First-principles data

Calculations on CsKAgAs (cesium potassium silver arsenide) [Ama2] with DFT-r2SCAN yield a mean interatomic distance between potassium and its 15 nearest neighbouring atoms of 3.905 Å.